Calculated properties

Q: What does r²SCAN+U give for TaCrAlO6 (P4_2nm, #102)?
A: The site moments (Cr) is 1.77 μB.

Task: estimate the r2SCAN meta-GGA result for tetragonal copper manganese arsenide.
Answer: colour CIELAB (L*) 78, colour CIELAB (a*) 0.00, colour CIELAB (b*) 3 and colour CIELAB (C*) 3

Q: What does r2SCAN meta-GGA give for sodium hexafluoroniobate (R-3, #148)?
A: The theoretical least direct gap is 6.22 eV.

Task: estimate the r²SCAN+rVV10 shifted to the HSE06 gap result for C10H7BF2N2O2 (P-1, #2).
Answer: refractive index at 589 nm (at 51° from a) 1.48, refractive index at 589 nm (at 39° from a) 1.87 and refractive index at 589 nm (at 41° from b) 2.40

Q: What does r2SCAN meta-GGA give for NbHfCe2N5 (Cmc2_1, #36)?
A: The states at the Fermi level per eV per atom of its element (Ce 5d) is 0.084, the states at the Fermi level per eV per atom of its element (Ce 4f) is 0.61, the states at the Fermi level per eV per atom of its element (Hf 5d) is 0.073, the states at the Fermi level per eV per atom of its element (Nb 4d) is 0.099 and the states at the Fermi level per eV per atom of its element (N 2p) is 0.013.

Q: What does r²SCAN+U give for VTiCaO5 (C2/c, #15)?
A: The electrons per atom (filled shells, Ti 3d) is 1.9, the band centre from the valence band top (filled shells, Ti 3d) is -5.40 eV, the electrons per atom (filled shells, V 3d) is 3.0, the band centre from the valence band top (filled shells, V 3d) is -4.50 eV, the electrons per atom (filled shells, O 2p) is 5.0 and the band centre from the valence band top (filled shells, O 2p) is -4.60 eV.

Task: estimate the r²SCAN+U result for Mn3Cs4F10 (I4/mmm, #139).
Answer: nearest neighbours (Mn–F) 2.09 Å and nearest neighbours (Cs–F) 3.06 Å

Task: estimate the r2SCAN meta-GGA result for AlFeCrHf (F-43m, #216).
Answer: sizes of spin moments (with spin-orbit coupling, Cr) 3.16 μB, sizes of spin moments (with spin-orbit coupling, Fe) 0.43 μB and net spin moment (with spin-orbit coupling) 2.99 μB per formula unit

Q: What does r2SCAN meta-GGA give for Tc3AlO12 (R3c, #161)?
A: The quadrupole coupling size (Tc) is 15.1 MHz and the highest NQR line (Tc) is 2.51 MHz.

Q: What does r²SCAN+U give for U2CrNaO8 (Cmmm, #65)?
A: The volume is 13 Å³/atom.

Task: estimate the HSE06 hybrid DFT result for Cs2Li2SrF7 (C2/m).
Answer: sizes of the largest moments within atomic spheres (F) 0.44 μB

Task: estimate the r2SCAN meta-GGA result for Zn6RuLa2 (C2/m, #12).
Answer: absorption of a small sphere in water (400 to 700 nm) 16 μm²/μm³ and absorption of a small sphere in water (700 to 1350 nm) 4.4 μm²/μm³

Task: estimate the r²SCAN+rVV10 shifted to the HSE06 gap result for C16H12F5NO2 (P21).
Answer: onset of direct absorption at 1 per μm 3.84 eV, theoretical onset above band gap 0.00 eV, onset of direct absorption at 10 per μm 4.04 eV, direct absorption at 589 nm 0.00 per μm and efficiency of an ideal solar cell 0.5 μm thick by direct absorption 0.2 %

Q: What does r2SCAN meta-GGA give for La2ScPt4Zn3 (P-4m2)?
A: The absorption of a small sphere in water (400 to 700 nm) is 21 μm²/μm³ and the absorption of a small sphere in water (700 to 1350 nm) is 5.6 μm²/μm³.

Q: What does r2SCAN meta-GGA give for Cu5Sn (Cmmm)?
A: The mean Bader basin volume (Cu) is 12.3 Å³ and the mean Bader basin volume (Sn) is 17.2 Å³.

Q: What does r2SCAN meta-GGA give for Sn2AuPtLa (P4/nmm, #129)?
A: The colour CIELAB (L*) is 76, the colour CIELAB (a*) is -2, the colour CIELAB (b*) is 3 and the colour CIELAB (C*) is 4.

Task: estimate the r²SCAN shifted to the HSE06 gap result for PbLi2K2O4 (C2/m, #12).
Answer: onset of direct absorption at 1 per μm 3.29 eV, theoretical onset above band gap 0.27 eV, onset of direct absorption at 10 per μm 3.74 eV, direct absorption at 589 nm 0.00 per μm and efficiency of an ideal solar cell 0.5 μm thick by direct absorption 2.2 %

Q: What does r2SCAN meta-GGA give for Rh4Y3La (R-3m, #166)?
A: The colour CIELAB (L*) is 71, the colour CIELAB (a*) is 7, the colour CIELAB (b*) is 4 and the colour CIELAB (C*) is 8.

Q: What does r2SCAN meta-GGA give for WSnSrO6 (P-31c, #163)?
A: The elastic constant (C11) is 224 GPa, the elastic constant (C12) is 117 GPa, the elastic constant (C13) is 54.0 GPa, the elastic constant (C33) is 94.5 GPa, the elastic constant (C44) is 37.6 GPa and the elastic constant (C15) is 16.0 GPa.

Q: What does r2SCAN meta-GGA give for W3V2Nb2 (C2/m, #12)?
A: The quadrupole coupling size (V) is 0.368 MHz and the highest NQR line (V) is 0.078 MHz.

Q: What does r2SCAN meta-GGA give for Fe2Cu2Sr3O5S2 (I4/mmm, #139)?
A: The gap slope with pressure is 53.4 meV/GPa, the theoretical gap slope with log volume is -5.44 eV, the theoretical least direct gap slope with log volume is -5.56 eV, the log moment slope with log volume is 0.12 and the hydrostatic bulk modulus is 102 GPa.

Task: estimate the r2SCAN meta-GGA result for NiPdAuSn (F-43m).
Answer: electrons per atom (filled shells, Ni 3d) 9.0, band centre from the Fermi level (filled shells, Ni 3d) -1.42 eV, electrons per atom (filled shells, Pd 4d) 9.4, band centre from the Fermi level (filled shells, Pd 4d) -3.38 eV, electrons per atom (filled shells, Au 5d) 9.7 and band centre from the Fermi level (filled shells, Au 5d) -4.84 eV

Task: estimate the r²SCAN+U result for BiNiCrO5 (P-1).
Answer: elastic constant (C24) 6.3 GPa, elastic constant (C25) 1.7 GPa, elastic constant (C26) -4.0 GPa, elastic constant (C34) 3.0 GPa, elastic constant (C35) -17.2 GPa and elastic constant (C36) 13.7 GPa

Q: What does r2SCAN meta-GGA give for HoPaN2Se (I4mm) (remark: 4f levels left out)?
A: The energy above hull is 0.0 meV/atom and the density is 9.18 g/cm³.

Q: What does r2SCAN meta-GGA give for Ga2PtNiCo2Mn2 (P-4m2, #115)?
A: The bulk modulus is 179 GPa.

Task: estimate the r²SCAN+rVV10 result for CaGa2I6 (R3).
Answer: electron mass (in the ab plane) 0.78 m_e

Q: What does r2SCAN meta-GGA give for BaRh4P2 (P42/mnm)?
A: The reflectance (450 nm) is 56 %, the reflectance (550 nm) is 61 %, the reflectance (633 nm) is 62 % and the reflectance (650 nm) is 63 %.

Q: What does r²SCAN+rVV10 give for SnY2Te (I4_1/amd, #141)?
A: The interband ε2 (3 eV) is 9.9 and the interband ε2 (5 eV) is 7.7.

Task: estimate the r2SCAN meta-GGA result for GaPt4La (Cmmm, #65).
Answer: colour CIELAB (L*) 81, colour CIELAB (a*) -1, colour CIELAB (b*) 3 and colour CIELAB (C*) 3

Task: estimate the r2SCAN meta-GGA result for Sr2MgAl3 (R-3m).
Answer: absorption of a small sphere in water (400 to 700 nm) 22 μm²/μm³ and absorption of a small sphere in water (700 to 1350 nm) 4.7 μm²/μm³

Task: estimate the r2SCAN meta-GGA result for SrPt4In6 (I-42m).
Answer: interband ε2 (3 eV) 19 and interband ε2 (5 eV) 6.2

Task: estimate the r²SCAN+rVV10 result for IrPCl2 (P3m1, #156).
Answer: bulk over shear modulus 2.14, longitudinal sound speed 3.46 km/s, transverse sound speed 1.86 km/s, mean sound speed 2.07 km/s, Debye temperature 227 K and minimum lattice thermal conductivity 0.54 W/(m K)